First-principles data

compound & space group & case & method & remark & a$_{iso}$(¹¹⁹Sn) [MHz] & ¹¹⁹Sn dipolar hyperfine coupling T (A∥ = a$_{iso}$ + 2T) [MHz] \\
\hline
rutile SnO2 & P42/mnm & Ti on Sn's site, charge +1, spin 1/2, about C2v symmetry, nucleus: Sn with 6 O at 2.02 to 2.20 Å, 2.2 Å from the atom with the most spin, mean of 2 alike & PBEsol on HSE06 geometries & the isotropic part lacks core polarization & 137 & 3.72 \\